Computed values

atomic C adlayer on Ir(111), 1.03 nm² cell by r²SCAN+rVV10//rev-vdW-DF2 (remark: a forced packing, past saturation; lies above a mixture of thinner and denser layers in rev-vdW-DF2) -> mean formation energy per adsorbate (13.6 per nm², against CH4(g) and H2(g)) 3.06 eV
CH(ads) on NiSi(111), mixed Ni–Si termination, 1.16 nm² cell by r²SCAN+rVV10//rev-vdW-DF2 (remark: not checked against measurements) -> mean formation energy per adsorbate (0.9 per nm², against CH4(g) and H2(g)) 0.95 eV, mean formation energy per adsorbate (3.5 per nm², against CH4(g) and H2(g)) 1.08 eV, mean formation energy per adsorbate (5.2 per nm², against CH4(g) and H2(g)) 1.06 eV
SiF on Mo(321), 1.11 nm² cell by r²SCAN+rVV10//rev-vdW-DF2 -> mean formation energy per adsorbate (0.9 per nm², against HF(g), SiH4(g) and H2(g)) -3.18 eV, mean formation energy per adsorbate (3.6 per nm², against HF(g), SiH4(g) and H2(g)) -3.08 eV, mean formation energy per adsorbate (5.4 per nm², against HF(g), SiH4(g) and H2(g)) -2.98 eV, mean formation energy per adsorbate (7.2 per nm², against HF(g), SiH4(g) and H2(g)) -2.86 eV, mean formation energy per adsorbate (9.0 per nm², against HF(g), SiH4(g) and H2(g)) -2.77 eV, mean formation energy per adsorbate (10.8 per nm², against HF(g), SiH4(g) and H2(g)) -2.69 eV
overlayer of (CH3)3CN on Si-terminated NbSi2(10-12), 2.05 nm² cell by r²SCAN+rVV10//rev-vdW-DF2 (remark: not checked against measurements) -> mean formation energy per adsorbate (0.5 per nm², against CH4(g), NH3(g) and H2(g)) 1.86 eV, mean formation energy per adsorbate (1.0 per nm², against CH4(g), NH3(g) and H2(g)) 1.83 eV, mean formation energy per adsorbate (1.5 per nm², against CH4(g), NH3(g) and H2(g)) 1.89 eV, mean formation energy per adsorbate (2.0 per nm², against CH4(g), NH3(g) and H2(g)) 1.91 eV, mean formation energy per adsorbate (2.4 per nm², against CH4(g), NH3(g) and H2(g)) 1.98 eV, mean formation energy per adsorbate (2.9 per nm², against CH4(g), NH3(g) and H2(g)) 2.08 eV
Si-terminated C54-TiSi2(111) with an adlayer of SiH3, 1.36 nm² cell by rev-vdW-DF2 (remark: not checked against measurements) -> mean formation energy per adsorbate (0.7 per nm², against SiH4(g) and H2(g)) -0.40 eV, mean formation energy per adsorbate (2.9 per nm², against SiH4(g) and H2(g)) -0.38 eV, mean formation energy per adsorbate (4.4 per nm², against SiH4(g) and H2(g)) -0.38 eV
(CH3)3CN adlayer on the Mo/Si-terminated (110) surface of tetragonal MoSi2, 1.25 nm² cell by optB88-vdW//rev-vdW-DF2 (remark: not checked against measurements; a forced packing, past saturation) -> mean formation energy per adsorbate (4.0 per nm², against CH4(g), NH3(g) and H2(g)) 2.13 eV
N/δ-Ni2Si(100), Ni-terminated, axes b < a < c, 1.05 nm² cell by rev-vdW-DF2 (remark: not checked against measurements; the surface itself rearranges; at best metastable in rev-vdW-DF2; may be far too high, as forms that rebuild the surface were set aside) -> mean formation energy per adsorbate (11.5 per nm², against N2(g)) 0.70 eV
an adlayer of CH on Co/Si-terminated CoSi2(110), 1.21 nm² cell by optB88-vdW//rev-vdW-DF2 (remark: not checked against measurements; the surface itself rearranges) -> mean formation energy per adsorbate (9.9 per nm², against CH4(g) and H2(g)) 1.33 eV, mean formation energy per adsorbate (12.4 per nm², against CH4(g) and H2(g)) 1.68 eV
an adlayer of CN on Al/Sc-terminated Al3Sc(111), 1.16 nm² cell by RPBE//rev-vdW-DF2 (remark: not checked against measurements; the surface itself rearranges; may be far too high, as forms that rebuild the surface were set aside) -> mean formation energy per adsorbate (6.9 per nm², against CH4(g), NH3(g) and H2(g)) 2.78 eV, mean formation energy per adsorbate (7.7 per nm², against CH4(g), NH3(g) and H2(g)) 2.83 eV, mean formation energy per adsorbate (8.6 per nm², against CH4(g), NH3(g) and H2(g)) 2.92 eV
atomic O adlayer on Ru(10-11), 0.93 nm² cell by optB88-vdW//rev-vdW-DF2 (remark: the surface itself rearranges; at best metastable in rev-vdW-DF2; a forced packing, past saturation; may be far too high, as forms that rebuild the surface were set aside) -> mean formation energy per adsorbate (17.3 per nm², against O2(g)) -1.83 eV
an adlayer of atomic Ta on Al-terminated Al3Ta(110), 1.4 nm² cell by rev-vdW-DF2 (remark: not checked against measurements; lies above a mixture of thinner and denser layers in rev-vdW-DF2) -> mean formation energy per adsorbate (2.9 per nm², against Ta(s)) 1.21 eV, mean formation energy per adsorbate (4.3 per nm², against Ta(s)) 1.35 eV, mean formation energy per adsorbate (7.2 per nm², against Ta(s)) 1.07 eV, mean formation energy per adsorbate (8.6 per nm², against Ta(s)) 0.91 eV, mean formation energy per adsorbate (11.5 per nm², against Ta(s)) 0.91 eV, mean formation energy per adsorbate (12.9 per nm², against Ta(s)) 0.87 eV
NH(ads) on CoAl(110), mixed Al–Co termination, 0.91 nm² cell by optB88-vdW//rev-vdW-DF2 (remark: not checked against measurements; the surface itself rearranges) -> mean formation energy per adsorbate (13.2 per nm², against NH3(g) and H2(g)) -0.13 eV
an adlayer of CH3C on Rh(211), 1.07 nm² cell by rev-vdW-DF2 -> mean formation energy per adsorbate (0.9 per nm², against CH4(g) and H2(g)) 0.93 eV, mean formation energy per adsorbate (2.8 per nm², against CH4(g) and H2(g)) 0.92 eV, mean formation energy per adsorbate (3.7 per nm², against CH4(g) and H2(g)) 0.95 eV, mean formation energy per adsorbate (5.6 per nm², against CH4(g) and H2(g)) 1.02 eV, mean formation energy per adsorbate (7.5 per nm², against CH4(g) and H2(g)) 1.12 eV, mean formation energy per adsorbate (8.4 per nm², against CH4(g) and H2(g)) 1.26 eV
an adlayer of NH2 on Al/Rh-terminated RhAl(110), 1.01 nm² cell by optB88-vdW//rev-vdW-DF2 (remark: not checked against measurements) -> mean formation energy per adsorbate (1.0 per nm², against NH3(g) and H2(g)) -0.55 eV, mean formation energy per adsorbate (4.0 per nm², against NH3(g) and H2(g)) -0.52 eV, mean formation energy per adsorbate (5.9 per nm², against NH3(g) and H2(g)) -0.50 eV, mean formation energy per adsorbate (7.9 per nm², against NH3(g) and H2(g)) -0.47 eV, mean formation energy per adsorbate (8.9 per nm², against NH3(g) and H2(g)) -0.34 eV, mean formation energy per adsorbate (9.9 per nm², against NH3(g) and H2(g)) -0.24 eV
atomic F adsorbed on Al-terminated γ-TiAl(110), 1.37 nm² cell by rev-vdW-DF2 (remark: not checked against measurements; the surface itself rearranges; at best metastable in rev-vdW-DF2; lies above a mixture of thinner and denser layers in rev-vdW-DF2; may be far too high, as forms that rebuild the surface were set aside) -> mean formation energy per adsorbate (21.2 per nm², against F2(g)) -4.41 eV
adlayer of Me-amd on Sc/Si-terminated ScSi(010) (axes c < a < b), 1.6 nm² cell, Me-amd: N,N'-dimethylacetamidinate by optB88-vdW//rev-vdW-DF2 (remark: not checked against measurements; a forced packing, past saturation; the program warned about an electronic state; may be far too high, as forms that rebuild the surface were set aside) -> mean formation energy per adsorbate (5.0 per nm², against CH4(g), NH3(g) and H2(g)) 3.32 eV